HSE gives the O-Fe pair (O_N–Fe_Ga) in gallium(III) nitride (charge 0, spin 2, about Cs symmetry, nucleus: Ga with 4 N at 1.91 to 1.96 Å, 3.2 Å from the atom with the most spin, mean of 2 alike) (remark: the isotropic part lacks core polarization) an isotropic hf interaction constant a of ⁶⁹Ga of 8.29 MHz and an anisotropic part (A∥ − a_iso)/2 of the ⁶⁹Ga hyperfine interaction of 0.68 MHz.